DFT results

formula  system  functional  remark  result
α-cristobalite SiO2(101) with a surface NH2 density of 4.9 nm⁻²  MoCl5 adsorbed, 1.63 nm² supercell, gas pressure 10 Pa  transition-state theory on r2SCAN+rVV10  not checked against measurements; the slab has a lower form; the surface is metastable, as it has a lower form  log10 of the fractional coverage of physisorbed or chemisorbed intact molecules in equilibrium with the gas at 250 °C, not counting reactions -0.2
amorphous Si3N4 with surface densities of 4.3 NH2 and 4.3 NH per nm²  MoOF4 adsorbed on a full inhibitor layer of acetic acid (bound by AcOH + NH2* → C2H3O2* + NH3; 4.3 per nm²), 1.16 nm² supercell, gas pressure 10 Pa  transition-state theory on HSE06-D3(BJ)//r2SCAN+rVV10  not checked against measurements; one patch of a glass that a learned potential made; the slab has a lower form; with estimated vibrations  log10 of the fractional coverage of physisorbed or chemisorbed intact molecules in equilibrium with the gas at 400 °C, not counting reactions -3.4
bare Ru(0001)  H2O adsorbed on a full inhibitor layer of acetic acid (bound by AcOH → C2H3O2* + ½ H2; 7.6 per nm²), 1.57 nm² cell, gas at 10 Pa  transition-state theory on r2SCAN+rVV10  this method missed its lab check on layers' densities and losses; includes a rearrangement of the surface  log10 of the fractional coverage of physisorbed or chemisorbed intact molecules in equilibrium with the gas at 250 °C, not counting reactions -6.6
amorphous Al2O3 with 7.2×10¹⁴ OH/cm²  (cyclopentadienyl)indium adsorbed, 1.11 nm² supercell, gas pressure 10 Pa  transition-state theory on optB88-vdW//r2SCAN+rVV10  not checked against measurements; one patch of a glass that a learned potential made; the adsorbed molecule has a nearly broken bond; the slab has a lower form  log10 of the fractional coverage of physisorbed or chemisorbed intact molecules in equilibrium with the gas at 250 °C, not counting reactions -2.9
bare TiN(100)  MoCl5 adsorbed on a full inhibitor layer of thiophene (bound by thiophene → C4H3S* + ½ H2; 3.9 per nm²), less one molecule per cell,, 1.78 nm² cell, gas at 10 Pa  transition-state theory on optB88-vdW//r2SCAN+rVV10  not checked against measurements; its electronic state is in doubt; with estimated vibrations  log10 of the fractional coverage of physisorbed or chemisorbed intact molecules in equilibrium with the gas at 400 °C, not counting reactions 0.0
amorphous HfO2 with 6.7×10¹⁴ OH/cm²  tetrakis(tert-butoxo)hafnium adsorbed, 2.39 nm² supercell, gas pressure 10 Pa  transition-state theory on HSE06-D3(BJ)//r2SCAN+rVV10  not checked against measurements; one patch of a glass that a learned potential made  log10 of the fractional coverage of physisorbed or chemisorbed intact molecules in equilibrium with the gas at 250 °C, not counting reactions 0.0
clean W(110) surface  H2 adsorbed on a full inhibitor layer of acetic acid (bound by AcOH → C2H3O2* + ½ H2; 7.4 per nm²), 1.48 nm² supercell, gas pressure 10 Pa  transition-state theory on rev-vdW-DF2//r2SCAN+rVV10  r2SCAN+rVV10 missed its lab check on layers' densities and losses  log10 of the fractional coverage of physisorbed or chemisorbed intact molecules in equilibrium with the gas at 250 °C, not counting reactions -7.3